DFT results

tetragonal silicon(IV) selenide [I-42d] by HSE06 -> calculated least direct gap 3.33 eV, density 1.95 g/cm³, energy above competing phases 16 meV/atom; vs experiment: SiSe2 (Ibam): density = 3.65 g/cm³
monoclinic ordered Ga<sub>1.5</sub>Al<sub>0.5</sub>O<sub>3</sub> [C2] by r2SCAN -> formation energy -2.37 eV per atom
Ti2MnNi4Sb4 [I-42m] by r2SCANh -> formation energy -0.52 eV per atom
tetragonal MnBiF<sub>6</sub> [P4<sub>2</sub>/m] by r2SCAN+U+rVV10 -> formation energy -2.66 eV per atom